Simulation summary

## forsterite (magnesium orthosilicate) (#62), neutral vacant O site
r2SCAN with the RPA's correction results
formation energy of a neutral O vacancy including the random phase approximation correction: 6.50 eV